[HSE06 on r2SCAN geometries] amorphous Ga-Zn oxide (Ga:Zn = 5:1), Ga atom (bonded to 5 O; to 4 O without the defect; 3.53 Å from the defect) at an O vacancy holding two H (charge 0; as two H on metals; the missing O was bonded to 3 Ga; nearest metals Ga at 1.6 Å, Ga at 2.0 Å, Ga at 2.1 Å, Ga at 3.5 Å and Ga at 3.5 Å) (remark: such values missed their lab check; a learned potential made the glass; the sign means little, as η is near 1): ⁷¹Ga NMR quadrupolar coupling parameter C_Q = 6.5 MHz